Computed values

niobium monophosphide (NbP) (space group P-6m2)
functional: WC
electronic DOS in a window of about ±0.2 eV centered on the Fermi energy: 0.255 states/eV per atom
Fermi velocity averaged over the Fermi surface: 3.123 10⁵ m/s

Ni4Si3Ge (space group Pm), +3% uniaxial strain along [100], other dimensions held
functional: PBE
remark: doubtful: the k-mesh, or the interpolation on it, may be too coarse
electronic DOS in a window of about ±0.2 eV centered on the Fermi energy: 0.282 states/eV per atom

TiTa2NbC4 (space group Cmmm)
functional: PBE
electronic DOS in a window of about ±0.2 eV centered on the Fermi energy: 0.338 states/eV per atom

Al2In2NAs2Sb (space group Pmm2)
functional: PBE+D4
electronic DOS in a window of about ±0.2 eV centered on the Fermi energy: 0.084 states/eV per atom

PbCdTe2 (space group P4/mmm), at 1.5 GPa
functional: PBE
electronic DOS in a window of about ±0.2 eV centered on the Fermi energy: 0.227 states/eV per atom
Fermi velocity averaged over the Fermi surface: 5.187 10⁵ m/s

MoSiC2 (space group P3m1), +1% biaxial strain in the (10-10) plane
functional: r²SCAN
remark: doubtful: the average over energy may be far from the value at the Fermi level itself, and can even change the other way
electronic DOS in a window of about ±0.2 eV centered on the Fermi energy: 0.281 states/eV per atom

Si3Ge2Sn (space group P3m1), under uniaxial strain of +1% in the [1-100] direction
functional: PBE
electronic DOS in a window of about ±0.2 eV centered on the Fermi energy: 0.065 states/eV per atom
energy relative to the unstrained structure: 0.705 meV/atom
longitudinal stress in uniaxial tension (+) or compression (−): 1.051 GPa

Ta3Ga2 (space group P4/mbm)
functional: optB88-vdW
electronic DOS in a window of about ±0.2 eV centered on the Fermi energy: 0.344 states/eV per atom

Zr3Ag (space group Pm-3m), biaxially strained by -1.5% in the (001) plane, cell otherwise fixed
functional: r²SCAN
electronic DOS in a window of about ±0.2 eV centered on the Fermi energy: 1.281 states/eV per atom
Fermi velocity averaged over the Fermi surface: 2.807 10⁵ m/s
energy relative to the unstrained structure: 6.955 meV/atom
mean in-plane stress (negative in compression): -3.522 GPa

Bi2TiAlO6 (space group I4/m), at 6 GPa
functional: PBEsol
remark: doubtful
electronic DOS in a window of about ±0.2 eV centered on the Fermi energy: 0.324 states/eV per atom

PtSn4-type IrSn4
functional: PBE
remark: doubtful
electronic DOS in a window of about ±0.2 eV centered on the Fermi energy: 0.442 states/eV per atom

W3Mn3Pt2 (space group P-6m2), biaxial ε∥ = -3%, (11-20) plane
functional: LAK
electronic DOS in a window of about ±0.2 eV centered on the Fermi energy: 0.727 states/eV per atom

WC-type molybdenum monophosphide
functional: LDA
electronic DOS in a window of about ±0.2 eV centered on the Fermi energy: 0.377 states/eV per atom
Fermi velocity averaged over the Fermi surface: 6.394 10⁵ m/s

NaAu5 (space group P6/mmm)
functional: SCAN
electronic DOS in a window of about ±0.2 eV centered on the Fermi energy: 0.189 states/eV per atom

VPd3 (space group I4/mmm), in the MnPd3 lattice
functional: WC
electronic DOS in a window of about ±0.2 eV centered on the Fermi energy: 1.043 states/eV per atom
spin polarization near EF: 68.59 %
highest spin magnetic moment among all atomic sites: 1.062 Bohr magnetons

ZrVSi2 (space group Pmmm), in the NbVSi2 lattice
functional: optB88-vdW
electronic DOS in a window of about ±0.2 eV centered on the Fermi energy: 0.671 states/eV per atom